Computed values

Compound & Case & Functional & Remark & Result \\
\hline
fluorinated α-Al2O3(0001), with 15.3 bridging F per nm², after replacing 2.2 O per nm² by 2 F each & reaction O(surface) + F2(g) → 2 F(surface) + 1/2 O2(g), 1.37 nm² cell & r2SCAN+rVV10 & not checked against measurements; a rebuilt layer, which a real surface needn't reach & mean energy of reaction for building up this coverage from zero -3.76 eV \\
gas-phase SnH$_3$(SiH$_3$) fragmenting into SnH$_2$(SiH$_3$) and atomic hydrogen & - & r2SCAN-D4//ωB97X-D3(BJ) & not checked against measurements & bond dissociation energy at 0 K 3.03 eV \\